Simulation summary

[r²SCAN] GaN (P6_3mc, hexagonal), interstitial H at the threading mixed (a+c) dislocation, Burgers vector 1/3⟨11-23⟩, line along [0001], glide plane (1-100), lowest core structure found, one defect per 10.4 Å of line: distance from H to its nearest atom (at the core, charge +1) = 1.02 Å, Löwdin charge of H (at the core, charge +1) = 0.27 e, distance of its best site from the core's centre (charge +1) = 3.2 Å, excess Voronoi volume of its best site in the clean core (charge +1) = 9.8 %